Relaxed structures from a DFT study of interstitial H near the interface of amorphous La2O3 on amorphous HfO2

They can include metastable forms and reference structures, such as a clean host or a free molecule. Learned potentials proposed many of the starting structures, and made any amorphous part.

A periodic cell (HHf40La36O134, charge +1), relaxed in HSE06:
211
Lattice="11 0 0 0 11 0 0 0 24.8596" pbc="T T T"
La 1.901 9.293 0.001
O 4.438 6.203 0.307
Hf 9.595 7.173 0.274
O 8.235 2.247 0.351
La 1.121 4.817 0.388
O 0.493 7.529 0.789
La 7.581 10.628 0.878
O 0.675 10.933 0.852
La 4.453 1.996 1.087
La 7.526 4.407 1.409
O 8.808 8.584 1.406
O 0.251 3.017 1.52
O 5.898 8.633 1.537
O 9.464 5.671 1.648
O 2.81 8.672 1.968
O 6.034 0.638 2.307
O 4.388 3.722 2.572
La 4.037 5.982 2.751
La 0.763 0.804 2.939
O 1.558 5.629 2.851
O 6.426 5.877 3.022
La 4.526 9.813 3.094
O 3.24 0.858 3.206
La 0.83 7.872 3.164
La 7.769 7.781 3.324
O 9.447 0.266 3.428
O 8.085 3.524 3.505
La 10.588 4.207 3.564
La 7.54 1.291 4.076
O 9.807 7.756 4.387
O 1.001 9.942 4.37
O 1.071 2.601 4.486
O 6.626 9.482 4.527
La 3.516 2.769 4.579
O 3.885 8.347 4.85
La 6.539 4.628 5.039
O 4.188 5.132 5.024
O 5.816 2.397 5.547
La 9.856 10.037 5.601
O 10.171 4.33 5.802
O 7.358 6.625 5.83
La 2.522 10.358 6.058
O 8.5 0.868 6.212
La 5.755 8.272 6.29
O 0.845 7.496 6.53
La 2.826 6.365 6.632
La 9.698 6.478 6.582
O 2.931 1.692 6.66
La 0.567 2.607 6.834
O 0.572 10.754 7.065
O 1.897 4.388 7.519
La 6.695 1.123 7.56
O 9.319 8.731 7.584
O 3.392 8.754 7.647
O 6.171 9.776 7.938
O 4.498 5.589 8.128
La 3.964 3.276 8.29
La 0.63 8.783 8.519
O 6.476 3.088 8.775
O 9.663 5.855 8.856
O 0.621 2.345 9.238
La 8.086 9.164 9.468
La 4.349 9.678 9.505
O 7.697 0.453 9.572
O 4.445 1.04 9.558
La 7.72 4.898 9.758
La 0.513 4.79 9.946
O 1.749 6.979 9.883
O 2.119 10.168 9.971
O 6.285 7.443 10.078
La 9.816 1.106 10.257
La 3.929 6.174 10.263
O 10.243 9.641 10.273
O 2.94 3.88 10.405
O 9.366 3.501 10.593
La 2.204 1.317 10.678
H 6.257 7.689 11.011
La 6.139 1.885 11.166
O 5.84 4.227 11.251
O 3.895 8.399 11.588
La 1.33 8.789 11.765
O 8.333 1.263 12.125
O 8.054 5.628 12.058
O 0.144 1.42 12.224
O 7.659 9.543 12.247
O 3.861 1.598 12.332
O 0.96 4.699 12.434
O 10.796 7.135 12.361
O 4.282 5.774 12.597
La 9.505 3.345 12.925
La 3.052 3.748 12.975
Hf 6.337 5.107 12.995
La 8.657 7.662 13.057
O 2.025 10.714 13.174
O 7.124 3.24 13.398
Hf 4.177 7.635 13.425
O 5.995 0.713 13.588
Hf 8.009 10.99 13.555
O 6.222 7.19 13.656
O 2.164 7.543 13.656
Hf 0.717 6.175 13.838
Hf 3.875 0.329 13.978
Hf 0.405 0.627 14.106
O 9.834 9.904 14.094
O 4.388 9.405 14.444
O 9.584 1.542 14.527
O 1.34 2.322 14.64
O 5.198 4.317 14.581
O 10.571 4.582 14.749
O 2.352 5.047 14.936
O 7.818 5.797 14.902
O 4.13 1.978 15.033
Hf 6.231 2.382 14.982
O 10.236 7.246 15.01
O 7.621 8.97 15.43
O 4.461 7.038 15.518
O 7.487 0.75 15.637
Hf 6.562 7.145 15.78
O 2.69 10.857 15.886
Hf 1.091 3.731 16.023
Hf 9.685 8.972 16.026
O 8.038 3.285 16.067
O 10.955 0.03 16.165
Hf 4.105 4.9 16.181
Hf 9.363 5.478 16.165
Hf 3.927 9.118 16.44
O 5.107 0.044 16.457
Hf 9.252 1.463 16.624
O 5.422 2.973 16.894
O 2.89 3.431 16.889
O 0.366 5.69 16.906
O 8.63 7.216 17.047
Hf 6.812 10.275 17.037
Hf 3.729 1.523 17.17
O 10.647 2.907 17.186
O 2.211 8.385 17.209
O 5.742 8.473 17.233
O 5.897 5.567 17.258
O 8.809 10.462 17.416
Hf 1.409 10.358 17.527
O 3.317 6.059 17.674
O 10.811 8.952 17.704
Hf 7.087 3.648 17.853
O 1.804 1.384 18.032
O 8.71 4.908 18.044
O 7.899 1.816 18.205
O 3.465 10.355 18.239
Hf 1.401 6.631 18.316
O 1.39 4.525 19.014
Hf 4.812 6.257 19.001
O 6.205 10.348 18.977
O 4.558 1.709 19.149
O 10.099 1.055 19.201
Hf 0.536 2.639 19.185
Hf 8.842 6.545 19.189
O 8.427 8.525 19.217
Hf 9.821 10.017 19.309
O 0.902 10.295 19.533
O 10.812 6.992 19.646
O 6.817 6.53 19.692
O 6.978 3.413 19.854
O 4.393 4.573 19.872
Hf 4.429 10.82 19.939
O 2.672 6.669 20.103
O 4.748 7.967 20.078
Hf 6.646 8.667 20.153
Hf 8.407 1.869 20.344
O 9.9 3.331 20.307
Hf 5.208 2.858 20.798
Hf 2.389 4.699 20.837
O 8.417 10.759 20.764
O 1.682 2.637 20.86
O 3.113 9.677 21.131
O 10.309 9.164 21.23
O 9.036 5.903 21.276
Hf 1.191 9.99 21.45
O 5.69 9.99 21.399
O 0.603 5.249 21.502
O 4.081 1.088 21.658
O 6.664 1.698 21.65
Hf 3.567 7.686 21.831
O 7.527 7.994 21.807
Hf 10.784 7.066 21.914
O 3.68 3.523 22.069
Hf 10.081 4.077 22.26
O 6.067 4.276 22.278
O 9.057 2.23 22.403
Hf 7.307 5.978 22.448
O 1.5 8.174 22.412
Hf 8.536 9.62 22.52
O 2.953 5.885 22.591
O 1.078 0.459 22.704
O 5.336 6.73 22.682
Hf 2.428 2.065 22.861
Hf 4.971 10.771 23.114
O 9.677 8.139 23.334
O 0.616 3.168 23.367
O 8.35 4.438 23.384
Hf 7.228 2.617 23.458
Hf 4.459 4.816 23.61
O 4.081 8.879 23.634
O 10.565 5.799 23.653
O 6.672 9.502 23.819
O 9.05 10.791 23.954
O 3.35 0.639 24.139
O 6.034 1.03 24.221
O 7.396 6.673 24.405
O 3.038 3.487 24.47
La 10.427 1.51 24.56
Hf 5.669 7.806 24.604
O 5.835 3.671 24.725

A periodic cell (HHf40La36O134, charge +1), relaxed in HSE06:
211
Lattice="11 0 0 0 11 0 0 0 24.8596" pbc="T T T"
La 1.95 9.281 0.039
O 8.241 2.221 0.328
O 4.413 6.211 0.277
Hf 9.597 7.184 0.267
La 1.092 4.806 0.412
O 0.504 7.537 0.755
La 7.557 10.607 0.88
O 0.698 10.906 0.893
La 4.453 1.968 1.117
La 7.544 4.381 1.378
O 8.832 8.593 1.407
O 0.213 3.014 1.518
O 5.895 8.659 1.52
O 9.472 5.674 1.629
O 2.87 8.605 1.999
O 6.055 0.636 2.338
O 4.325 3.689 2.571
La 3.985 5.969 2.714
O 1.507 5.621 2.823
O 6.372 5.835 2.906
La 0.801 0.754 3.002
La 0.797 7.878 3.137
O 3.279 0.846 3.219
La 4.57 9.77 3.188
La 7.754 7.723 3.315
O 8.045 3.468 3.471
O 9.509 0.274 3.554
La 10.539 4.187 3.572
La 7.555 1.231 4.147
O 9.82 7.713 4.375
O 6.74 9.471 4.445
O 1.108 9.887 4.375
O 1.021 2.628 4.475
La 3.445 2.766 4.593
La 6.448 4.607 4.94
O 4.057 5.102 4.961
O 3.985 8.298 5.001
O 7.342 6.546 5.63
La 9.883 9.973 5.619
O 5.84 2.44 5.716
O 10.029 4.287 5.827
La 2.708 10.318 6.169
O 8.533 0.828 6.298
La 9.607 6.461 6.538
La 5.999 8.358 6.45
La 2.815 6.446 6.564
O 0.717 7.458 6.601
O 2.716 1.778 6.654
La 0.399 2.531 6.846
O 5.142 10.414 7.149
O 0.605 10.609 7.078
O 8.552 8.715 7.274
La 6.675 1.102 7.581
O 1.631 4.407 7.69
O 3.124 8.546 7.802
O 4.403 5.407 8.026
La 3.61 3.256 8.302
La 0.791 8.774 8.549
O 9.464 6.282 8.911
O 5.92 7.89 9.06
O 0.42 2.095 9.213
O 7.541 2.463 9.281
La 4.534 9.88 9.412
O 4.468 1.325 9.506
La 8.174 8.539 9.47
La 7.903 4.722 9.76
O 7.024 10.668 9.824
La 0.637 4.909 9.983
La 4.178 6.486 10.03
O 1.837 6.994 10.037
O 2.207 10.183 9.999
La 9.513 1.035 10.129
O 10.162 9.692 10.103
O 2.732 3.791 10.448
La 2.013 1.286 10.748
O 9.648 3.745 10.734
O 5.904 4.211 11.114
La 6.072 1.826 11.203
H 7.307 10.093 11.447
O 3.992 8.51 11.563
La 1.451 8.765 11.74
O 7.852 6.024 11.768
O 8.309 1.252 12.13
O 0.043 1.295 12.219
O 3.799 1.621 12.349
O 7.578 9.649 12.294
O 4.395 5.868 12.409
O 10.8 7.181 12.393
O 0.974 4.734 12.481
La 3.111 3.869 12.832
Hf 6.376 5.186 12.858
La 9.727 3.263 12.951
La 8.689 7.715 13.12
O 2.028 10.714 13.19
O 7.228 3.378 13.368
Hf 4.257 7.695 13.357
O 6.02 0.833 13.621
O 2.242 7.531 13.61
Hf 8.061 0.145 13.72
O 6.252 7.241 13.682
Hf 0.749 6.222 13.861
Hf 3.88 0.4 13.995
Hf 0.414 0.551 14.119
O 9.804 9.916 14.092
O 4.395 9.458 14.413
O 5.222 4.413 14.499
O 9.544 1.487 14.566
O 1.237 2.324 14.589
O 10.58 4.627 14.742
O 7.899 5.889 14.829
Hf 6.252 2.538 14.946
O 2.372 5.061 14.903
O 4.142 2.056 15.039
O 10.283 7.301 15.036
O 7.627 9.029 15.421
O 4.463 7.08 15.49
O 7.46 0.848 15.687
Hf 6.564 7.172 15.767
O 2.672 10.904 15.874
Hf 1.103 3.741 15.977
O 8.052 3.372 16.084
Hf 4.107 4.928 16.133
Hf 9.692 8.991 16.07
Hf 9.367 5.486 16.166
O 10.952 10.986 16.167
O 5.078 0.061 16.436
Hf 3.919 9.136 16.398
Hf 9.251 1.494 16.729
O 5.42 3.067 16.862
O 2.886 3.463 16.868
O 0.376 5.703 16.887
O 8.631 7.237 17.042
Hf 6.786 10.314 17.032
Hf 3.735 1.563 17.155
O 10.655 2.956 17.156
O 5.911 5.612 17.221
O 2.201 8.41 17.184
O 5.735 8.508 17.204
O 8.786 10.469 17.418
Hf 1.418 10.377 17.547
O 3.32 6.074 17.637
O 10.816 8.969 17.753
Hf 7.071 3.715 17.866
O 1.814 1.416 18.006
O 8.724 4.934 18.06
O 7.829 1.852 18.203
O 3.461 10.366 18.233
Hf 1.404 6.637 18.302
O 10.061 1.1 19.011
O 1.393 4.539 19.001
Hf 4.796 6.276 18.98
O 6.207 10.362 18.971
O 4.574 1.73 19.127
Hf 0.554 2.664 19.164
Hf 8.849 6.569 19.2
O 8.434 8.551 19.224
Hf 9.815 10.056 19.311
O 6.806 6.549 19.65
O 10.824 6.987 19.642
O 0.884 10.396 19.56
O 4.399 4.583 19.847
O 6.987 3.46 19.865
Hf 4.428 10.836 19.93
O 2.681 6.671 20.077
O 4.738 7.98 20.062
Hf 6.636 8.665 20.136
Hf 8.397 1.902 20.336
O 9.921 3.308 20.307
O 1.686 2.643 20.843
Hf 5.209 2.877 20.792
Hf 2.392 4.707 20.829
O 8.471 10.82 20.767
O 3.111 9.687 21.118
O 10.316 9.164 21.217
O 9.031 5.902 21.266
O 5.699 10.001 21.382
O 0.603 5.241 21.494
Hf 1.191 9.997 21.462
O 4.085 1.098 21.644
O 6.666 1.71 21.626
Hf 3.572 7.691 21.826
O 7.526 7.999 21.782
Hf 10.791 7.062 21.913
O 3.678 3.527 22.056
Hf 10.085 4.072 22.272
O 6.063 4.282 22.276
O 9.048 2.236 22.393
O 1.505 8.173 22.41
Hf 7.307 5.983 22.453
Hf 8.537 9.623 22.513
O 2.962 5.887 22.562
O 1.077 0.462 22.714
O 5.341 6.739 22.668
Hf 2.429 2.071 22.862
Hf 4.971 10.772 23.102
O 9.659 8.127 23.312
O 0.606 3.153 23.368
O 8.345 4.438 23.389
Hf 7.229 2.609 23.453
Hf 4.452 4.806 23.612
O 10.564 5.795 23.641
O 4.084 8.882 23.618
O 6.673 9.497 23.802
O 9.06 10.768 23.959
O 3.353 0.638 24.127
O 6.037 1.02 24.21
O 7.393 6.681 24.401
O 3.031 3.48 24.459
La 10.442 1.482 24.585
Hf 5.665 7.805 24.603
O 5.83 3.661 24.72

A periodic cell (HHf40La36O134, net moment 1 μB), relaxed in HSE06:
211
Lattice="11 0 0 0 11 0 0 0 24.8596" pbc="T T T"
La 1.982 9.149 0.108
La 1.189 4.668 0.343
O 4.431 6.162 0.289
Hf 9.658 7.097 0.34
O 8.293 2.165 0.363
O 0.58 7.366 0.84
La 7.594 10.526 0.911
O 0.73 10.814 0.878
La 4.391 1.928 1.103
O 8.868 8.502 1.448
O 0.311 2.99 1.503
La 7.585 4.336 1.503
O 5.919 8.596 1.555
O 9.513 5.602 1.705
O 2.902 8.522 2.052
O 6.025 0.59 2.252
O 3.757 3.759 2.367
La 4.019 5.956 2.824
La 0.782 0.734 2.987
O 6.351 5.719 2.993
O 3.27 0.8 3.127
La 4.569 9.761 3.206
La 0.766 7.917 3.273
La 7.693 7.675 3.402
O 9.525 0.167 3.471
O 8.15 3.456 3.55
O 1.53 5.821 3.63
La 10.607 4.197 3.683
La 7.558 1.214 4.03
O 9.746 7.817 4.45
O 0.996 2.533 4.523
La 3.462 2.741 4.526
O 6.634 9.417 4.46
O 1.122 9.944 4.452
O 4.218 4.944 5.019
O 3.926 8.249 5.027
O 5.758 2.235 5.23
La 6.531 4.519 5.308
O 7.326 6.675 5.708
La 9.864 10.032 5.659
O 10.053 4.287 5.882
O 8.39 0.807 6.205
La 2.689 10.432 6.202
La 2.652 6.434 6.353
La 9.601 6.489 6.548
La 5.798 8.337 6.509
O 0.663 7.543 6.579
O 2.839 1.906 6.723
La 0.507 2.567 6.91
O 0.589 10.792 7.123
O 5.11 10.489 7.163
La 6.546 1.365 7.426
O 6.367 3.743 7.646
O 9.039 8.703 7.561
O 1.643 4.469 7.693
O 3.038 8.707 7.8
O 4.191 5.806 7.935
La 3.822 3.496 8.261
La 0.687 8.846 8.511
O 9.344 6.097 8.902
O 5.949 8.083 9.037
O 0.452 2.189 9.285
La 4.394 9.962 9.369
O 7.676 1.954 9.48
La 7.769 4.394 9.519
O 4.476 1.353 9.555
La 8.27 8.158 9.582
La 0.579 4.887 9.966
La 4.025 6.656 9.972
O 1.707 7.09 10.044
O 2.087 10.274 10.027
La 9.641 0.941 10.211
O 10.139 9.476 10.332
O 2.807 3.94 10.401
La 2.111 1.401 10.697
O 9.607 3.667 10.739
O 5.914 4.118 11.072
La 6.095 1.786 11.322
O 7.759 6.125 11.623
O 3.94 8.576 11.564
La 1.328 8.812 11.745
H 7.02 9.907 11.658
O 8.341 1.148 12.18
O 0.097 1.269 12.241
O 4.436 5.906 12.322
O 3.805 1.653 12.406
O 10.77 7.091 12.398
O 7.514 9.566 12.438
O 0.984 4.677 12.466
Hf 6.394 5.195 12.747
La 3.161 3.932 12.773
La 9.737 3.225 12.929
La 8.696 7.66 13.15
O 7.245 3.385 13.334
Hf 4.25 7.714 13.326
O 2.054 10.673 13.268
O 2.247 7.486 13.57
O 6.043 0.828 13.664
O 6.243 7.206 13.687
Hf 8.083 0.088 13.787
Hf 0.764 6.179 13.846
Hf 3.885 0.393 14.027
Hf 0.441 0.53 14.142
O 9.833 9.871 14.114
O 4.423 9.448 14.429
O 5.241 4.412 14.464
O 9.568 1.456 14.6
O 1.282 2.275 14.629
O 10.607 4.589 14.748
O 7.949 5.9 14.83
Hf 6.29 2.552 14.948
O 2.401 5.025 14.893
O 4.194 2.028 15.093
O 10.338 7.268 15.055
O 4.461 7.066 15.482
O 7.66 8.992 15.457
O 7.481 0.823 15.729
Hf 6.555 7.136 15.751
O 2.72 10.889 15.924
Hf 1.136 3.711 15.979
O 8.072 3.358 16.082
Hf 4.133 4.897 16.119
Hf 9.734 8.943 16.101
Hf 9.407 5.466 16.172
O 10.99 10.954 16.195
Hf 3.95 9.108 16.413
O 5.114 0.018 16.491
Hf 9.292 1.45 16.746
O 5.457 3.068 16.873
O 2.914 3.438 16.88
O 0.412 5.664 16.903
O 8.715 7.214 17.076
Hf 6.824 10.267 17.055
Hf 3.777 1.54 17.177
O 10.697 2.913 17.173
O 5.946 5.596 17.199
O 2.23 8.379 17.192
O 5.758 8.461 17.215
O 8.824 10.434 17.448
O 3.356 6.041 17.637
Hf 1.458 10.345 17.58
O 10.857 8.939 17.783
Hf 7.115 3.689 17.881
O 1.862 1.38 18.046
O 8.767 4.901 18.065
O 7.884 1.836 18.226
Hf 1.443 6.6 18.313
O 3.493 10.307 18.279
O 10.11 1.057 19.041
O 1.434 4.506 19.013
Hf 4.838 6.254 18.973
O 6.256 10.31 18.998
O 4.635 1.688 19.142
Hf 0.591 2.632 19.173
Hf 8.899 6.533 19.212
O 8.483 8.514 19.257
Hf 9.858 10.018 19.345
O 6.851 6.52 19.631
O 0.928 10.342 19.597
O 10.871 6.944 19.663
O 4.464 4.556 19.838
O 7.043 3.442 19.883
Hf 4.477 10.793 19.953
O 2.728 6.635 20.086
O 4.785 7.936 20.093
Hf 6.684 8.618 20.165
O 9.961 3.271 20.325
Hf 8.441 1.864 20.366
O 1.731 2.609 20.847
Hf 5.272 2.847 20.799
Hf 2.444 4.674 20.831
O 8.521 10.775 20.806
O 3.165 9.646 21.163
O 9.076 5.858 21.291
O 10.357 9.106 21.257
O 5.749 9.957 21.409
O 0.655 5.194 21.512
Hf 1.238 9.939 21.494
O 6.723 1.687 21.639
O 4.137 1.056 21.657
O 7.574 7.942 21.808
Hf 10.834 7.007 21.947
Hf 3.623 7.642 21.857
O 3.737 3.496 22.029
Hf 10.123 4.026 22.288
O 6.117 4.237 22.317
O 9.098 2.188 22.422
O 1.552 8.112 22.439
Hf 7.362 5.936 22.503
Hf 8.589 9.556 22.548
O 3.008 5.837 22.579
O 1.101 0.437 22.698
O 5.391 6.685 22.691
Hf 2.489 2.013 22.825
Hf 5.008 10.71 23.129
O 0.648 3.11 23.383
O 8.4 4.389 23.413
O 9.713 8.062 23.371
Hf 7.271 2.564 23.507
Hf 4.512 4.76 23.63
O 10.621 5.725 23.664
O 4.119 8.817 23.651
O 6.707 9.433 23.831
O 9.09 10.715 23.986
O 3.382 0.584 24.126
O 6.072 0.976 24.2
O 3.075 3.392 24.378
O 7.43 6.621 24.443
La 10.488 1.414 24.587
Hf 5.697 7.739 24.647
O 5.865 3.619 24.779

A periodic cell (HHf40La36O134, charge -1), relaxed in HSE06:
211
Lattice="11 0 0 0 11 0 0 0 24.8596" pbc="T T T"
La 1.947 9.233 0.063
O 4.452 6.184 0.325
Hf 9.602 7.127 0.312
O 8.278 2.212 0.377
La 1.155 4.774 0.486
O 0.512 7.487 0.808
La 7.605 10.555 0.923
O 0.719 10.89 0.884
La 4.423 1.966 1.102
O 0.284 2.99 1.545
La 7.53 4.364 1.526
O 8.834 8.521 1.465
O 5.907 8.603 1.566
O 9.48 5.612 1.669
O 2.842 8.614 2.018
O 5.997 0.598 2.259
O 4.034 3.727 2.48
La 4.038 5.989 2.869
La 0.752 0.765 3
O 1.487 5.657 2.988
O 6.374 5.761 3.08
La 0.756 7.88 3.194
La 4.546 9.768 3.179
O 3.23 0.782 3.291
O 9.461 0.218 3.441
La 7.715 7.691 3.427
O 8.107 3.485 3.586
La 10.553 4.186 3.659
La 7.494 1.241 4.06
O 9.782 7.748 4.448
O 1.023 9.913 4.42
O 6.665 9.466 4.458
O 0.981 2.556 4.56
La 3.455 2.787 4.582
O 3.954 8.128 4.885
O 4.157 5.006 5.091
O 5.747 2.327 5.328
La 6.512 4.57 5.354
La 9.825 10.044 5.623
O 7.312 6.716 5.798
O 10.111 4.377 5.871
La 2.609 10.589 6.101
O 8.377 0.814 6.194
La 5.74 8.426 6.43
La 2.73 6.537 6.577
La 9.586 6.508 6.684
O 0.661 7.471 6.651
O 2.791 1.968 6.805
La 0.491 2.698 6.97
O 5.029 10.62 6.989
O 0.524 10.89 7.074
La 6.566 1.313 7.488
O 9.145 8.769 7.636
O 2.973 8.886 7.632
O 1.744 4.568 7.728
O 6.533 3.667 7.838
O 4.393 5.852 8.017
La 3.914 3.516 8.315
La 0.611 8.959 8.472
O 5.791 8.407 8.882
O 9.616 5.786 9.002
La 4.281 10.16 9.248
O 4.678 1.465 9.44
O 0.238 2.402 9.365
O 7.373 0.15 9.595
La 7.676 4.716 9.639
La 7.965 8.86 9.672
La 0.757 5.109 9.925
O 1.913 7.143 9.911
O 2.048 10.412 9.968
La 4.369 6.782 10.054
La 9.591 0.869 10.279
O 2.814 3.814 10.364
O 10.217 9.525 10.367
O 8.397 2.848 10.626
La 1.938 1.523 10.737
H 6.851 6.773 10.675
O 5.785 4.092 11.217
La 6.215 1.752 11.347
O 3.99 8.642 11.581
La 1.43 8.757 11.67
O 10.991 1.391 12.194
O 8.258 5.269 12.22
O 7.577 9.238 12.214
O 3.783 1.588 12.285
O 10.895 7.036 12.272
O 1.039 4.627 12.393
O 4.427 5.946 12.352
O 8.394 0.948 12.472
La 3.262 3.907 12.71
La 9.364 3.222 12.914
Hf 6.353 5.076 12.911
La 8.746 7.413 12.998
O 1.889 10.568 13.205
O 7.026 3.13 13.422
Hf 4.291 7.738 13.36
O 5.91 0.613 13.633
O 2.298 7.429 13.553
Hf 7.736 10.568 13.635
O 6.293 7.12 13.675
Hf 0.816 6.109 13.78
Hf 3.638 0.45 13.975
Hf 0.265 0.481 14.003
O 9.758 9.943 14.101
O 1.76 1.93 14.383
O 4.333 9.525 14.41
O 5.183 4.451 14.515
O 10.613 4.59 14.687
O 2.327 4.859 14.845
O 10.208 2.002 14.887
O 10.325 7.273 14.941
Hf 6.284 2.224 15.046
O 7.913 5.794 14.953
O 4.239 2.007 15.071
O 7.644 8.967 15.392
O 4.49 7.167 15.487
O 7.711 0.701 15.566
Hf 1.028 3.316 15.597
Hf 6.574 7.084 15.773
Hf 9.766 8.953 16.038
O 2.806 10.889 15.985
O 8.024 3.185 16.111
Hf 4.024 4.749 16.139
O 0.058 10.844 16.111
Hf 9.504 5.518 16.183
Hf 4.012 9.129 16.404
O 5.287 0.168 16.52
Hf 9.344 1.493 16.779
O 2.738 3.297 16.784
O 5.37 3.057 16.917
O 0.363 5.847 16.933
O 8.732 7.256 17.056
Hf 6.9 10.265 17.084
Hf 3.769 1.51 17.199
O 10.779 2.983 17.199
O 5.914 5.567 17.221
O 2.315 8.386 17.206
O 5.822 8.489 17.23
O 8.887 10.418 17.43
O 3.346 5.986 17.617
Hf 1.483 10.312 17.559
Hf 7.086 3.694 17.843
O 10.89 8.908 17.755
O 8.742 4.914 18.019
O 1.861 1.317 18.101
O 7.85 1.796 18.222
Hf 1.447 6.628 18.313
O 3.567 10.332 18.268
O 10.135 1.077 18.957
O 1.457 4.568 19.045
Hf 4.831 6.253 18.956
O 6.299 10.326 19.02
Hf 0.645 2.688 19.122
O 4.624 1.706 19.173
Hf 8.914 6.544 19.187
O 8.499 8.524 19.262
Hf 9.884 10.024 19.317
O 6.863 6.531 19.63
O 0.936 10.309 19.579
O 10.867 6.976 19.696
O 7.041 3.449 19.851
O 4.464 4.573 19.858
Hf 4.511 10.812 19.961
O 2.764 6.663 20.102
O 4.799 7.955 20.073
Hf 6.693 8.618 20.161
Hf 8.455 1.889 20.337
O 9.995 3.268 20.316
Hf 5.274 2.866 20.808
O 8.567 10.823 20.787
O 1.757 2.65 20.854
Hf 2.452 4.706 20.856
O 3.18 9.674 21.161
O 9.075 5.871 21.283
O 10.36 9.146 21.267
O 5.774 9.968 21.426
O 0.661 5.232 21.531
Hf 1.247 9.964 21.483
O 6.744 1.717 21.633
O 4.156 1.078 21.676
Hf 3.632 7.668 21.841
O 7.582 7.97 21.814
Hf 10.824 7.042 21.945
O 3.747 3.518 22.069
Hf 10.141 4.054 22.291
O 6.12 4.264 22.32
O 9.105 2.224 22.428
O 1.554 8.143 22.427
Hf 7.363 5.958 22.491
Hf 8.586 9.605 22.534
O 3.018 5.875 22.595
O 1.115 0.453 22.703
O 5.393 6.72 22.696
Hf 2.472 2.063 22.849
Hf 5.007 10.741 23.134
O 0.654 3.136 23.391
O 8.405 4.422 23.41
O 9.692 8.103 23.362
Hf 7.28 2.601 23.496
Hf 4.499 4.792 23.65
O 10.614 5.768 23.679
O 4.116 8.852 23.66
O 6.709 9.464 23.849
O 9.088 10.749 23.988
O 3.381 0.622 24.143
O 6.077 1.01 24.201
O 3.064 3.458 24.439
O 7.425 6.648 24.441
La 10.471 1.476 24.593
Hf 5.69 7.773 24.643
O 5.865 3.643 24.776
